Computed values

- tetragonal AlCu<sub>2</sub>BS<sub>4</sub> (I-4, No. 82), +0.8% (001) biaxial strain: HSE06 lowest optical phonon frequency at Γ (imaginary shown as negative) 83.76 cm-1
- trigonal TiSi<sub>3</sub>C<sub>4</sub> (P3m1, No. 156): PBEsol lowest optical phonon frequency at Γ (imaginary shown as negative) 106.3 cm-1, mean electronic dielectric constant ε<sub>∞</sub> 10.17, static refractive index n(0) averaged over directions 3.189
- triclinic CdAgCuSiSe<sub>2</sub>Te<sub>2</sub> (P1, No. 1): PBEsol bulk modulus B 56 GPa
- triclinic Hg<sub>5</sub>CdS<sub>4</sub>Se<sub>2</sub> (P1, No. 1): HSE06+D3(BJ) (remark: doubtful: it includes the strain energy of another functional's geometry) Hg<sub>3</sub>S<sub>2</sub>Se–Cd<sub>3</sub>S<sub>2</sub>Se mixing energy (C2 endmembers as reference) 3.063 meV/atom